RPBE + Boltzmann transport predicts that D011 Al3Ni (remark: the same calculation in r2SCAN missed its lab check) has a phonon-limited electrical resistivity along a at 295 K of 15.2 micro-ohm cm, an electrical resistivity due to phonon scattering at 295 K, current along b of 11.8 micro-ohm cm, an electron-phonon resistivity at 295 K along [001] of 14.9 micro-ohm cm and a direction-averaged phonon-limited resistivity at 295 K of 13.8 micro-ohm cm.

r²SCAN + Boltzmann transport with electron-phonon scattering gives CsCl-type YTl (space group Pm-3m) (remark: this method missed its lab check) a resistivity due to electron-phonon scattering at 295 K of 34.8 micro-ohm cm and a λ_mfp at 295 K, from ρλ/ρe-ph of 5.46 nm.

PBEsol + Boltzmann transport with electron-phonon scattering predicts that MgCd (space group Pmma) (axes b < a < c) (remark: the same calculation in r2SCAN missed its lab check) has a phonon-limited electrical resistivity along a at 295 K of 6.13 micro-ohm cm, an electrical resistivity due to phonon scattering at 295 K, current along b of 5.12 micro-ohm cm, an electron-phonon resistivity at 295 K along [001] of 7.56 micro-ohm cm, a phonon-limited ρ (295 K, from direction-averaged σ) of 6.11 micro-ohm cm and a λ_mfp at 295 K, from ρλ/ρe-ph of 19.4 nm.

PBEsol + Boltzmann transport with electron-phonon scattering gives AgZr2 (space group #139) (remark: the same calculation in r2SCAN missed its lab check) a phonon-limited electrical resistivity along a at 295 K of 29.9 micro-ohm cm, an electron-phonon resistivity at 295 K along [001] of 22.0 micro-ohm cm, a phonon-limited ρ (295 K, from direction-averaged σ) of 26.7 micro-ohm cm and a λ_mfp at 295 K, from ρλ/ρe-ph of 5.17 nm.

r²SCAN + Boltzmann transport with electron-phonon scattering predicts that antifluorite Ir2P (remark: this method missed its lab check; the lattice has imaginary phonons at 295 K in one or more functionals) has a resistivity due to electron-phonon scattering at 295 K of 3.78 micro-ohm cm and a λ_mfp at 295 K, from ρλ/ρe-ph of 24.3 nm.

RPBE + Boltzmann transport with electron-phonon scattering predicts that hcp Ca has a phonon-limited electrical resistivity along a at 295 K of 8.49 micro-ohm cm, an electron-phonon resistivity at 295 K along [001] of 6.56 micro-ohm cm, a phonon-limited ρ (295 K, from direction-averaged σ) of 7.73 micro-ohm cm and a λ_mfp at 295 K, from ρλ/ρe-ph of 24.0 nm.

RPBE + Boltzmann transport predicts that LiIrAl2 (space group Fm-3m) (remark: the same calculation in r2SCAN missed its lab check) has a resistivity due to electron-phonon scattering at 295 K of 10.4 micro-ohm cm, a resistivity due to electron-phonon scattering at 373 K of 13.5 micro-ohm cm and a resistivity due to electron-phonon scattering at 673 K of 25.1 micro-ohm cm.

RPBE + Boltzmann transport with electron-phonon scattering predicts that PdY (space group #63) (lattice constants a < c < b) (remark: the same calculation in r2SCAN missed its lab check) has a phonon-limited electrical resistivity along a at 295 K of 15.1 micro-ohm cm, an electrical resistivity due to phonon scattering at 295 K, current along b of 24.6 micro-ohm cm, an electron-phonon resistivity at 295 K along [001] of 10.3 micro-ohm cm, a phonon-limited ρ (295 K, from direction-averaged σ) of 14.7 micro-ohm cm and a λ_mfp at 295 K, from ρλ/ρe-ph of 8.82 nm.

RPBE + Boltzmann transport with electron-phonon scattering predicts that CoO2Pd delafossite (remark: the same calculation in r2SCAN missed its lab check) has a phonon-limited electrical resistivity along a at 295 K of 4.77 micro-ohm cm, an electron-phonon resistivity at 295 K along [001] of 301 micro-ohm cm, a phonon-limited ρ (295 K, from direction-averaged σ) of 7.10 micro-ohm cm and a λ_mfp at 295 K, from ρλ/ρe-ph of 28.4 nm.

RPBE + Boltzmann transport with electron-phonon scattering predicts that CuNiSb2 (space group #164) (remark: the same calculation in r2SCAN missed its lab check) has a phonon-limited electrical resistivity along a at 295 K of 9.23 micro-ohm cm, an electron-phonon resistivity at 295 K along [001] of 16.8 micro-ohm cm, a phonon-limited ρ (295 K, from direction-averaged σ) of 10.9 micro-ohm cm and a λ_mfp at 295 K, from ρλ/ρe-ph of 10.8 nm.

RPBE + Boltzmann transport with electron-phonon scattering predicts that Heusler Cu2TiIn (space group Fm-3m) (remark: the same calculation in r2SCAN missed its lab check) has a resistivity due to electron-phonon scattering at 295 K of 20.9 micro-ohm cm and a λ_mfp at 295 K, from ρλ/ρe-ph of 6.14 nm.

PBEsol + Boltzmann transport gives full-Heusler Ga2IrLi (remark: the same calculation in r2SCAN missed its lab check) a resistivity due to electron-phonon scattering at 295 K of 16.7 micro-ohm cm, a resistivity due to electron-phonon scattering at 373 K of 21.3 micro-ohm cm and a resistivity due to electron-phonon scattering at 673 K of 38.8 micro-ohm cm.

PBEsol + Boltzmann transport gives HfRuP (space group P-62m) (remark: the same calculation in r2SCAN missed its lab check; the phonons aren't converged; the lattice has imaginary phonons at 295 K in one or more functionals; the mean free path is too short for Boltzmann transport to be reliable) a phonon-limited electrical resistivity along a at 295 K of 417 micro-ohm cm, an electron-phonon resistivity at 295 K along [001] of 78.0 micro-ohm cm and a direction-averaged phonon-limited resistivity at 295 K of 170 micro-ohm cm.

RPBE + Boltzmann transport with electron-phonon scattering gives B2 LuIr (space group Pm-3m) (remark: the same calculation in r2SCAN missed its lab check; may not be converged) a resistivity due to electron-phonon scattering at 295 K of 3.77 micro-ohm cm and a λ_mfp at 295 K, from ρλ/ρe-ph of 48.9 nm.

r²SCAN + Boltzmann transport gives D019 MoRh3 (remark: this method missed its lab check) a phonon-limited electrical resistivity along a at 295 K of 19.7 micro-ohm cm, an electron-phonon resistivity at 295 K along [001] of 19.4 micro-ohm cm and a direction-averaged phonon-limited resistivity at 295 K of 19.6 micro-ohm cm.

r²SCAN + Boltzmann transport gives LiCu2Ge (space group Fm-3m) (remark: this method missed its lab check) a resistivity due to electron-phonon scattering at 295 K of 7.06 micro-ohm cm, a resistivity due to electron-phonon scattering at 373 K of 9.08 micro-ohm cm and a resistivity due to electron-phonon scattering at 673 K of 16.7 micro-ohm cm.